compound; symmetry; case; functional; γ_surf [J m-2]
monoclinic intermetallic Ta₉Nb₂; C2/m; (100)-oriented surface, d_slab = 7.7 Å; r2SCAN meta-GGA; 2.85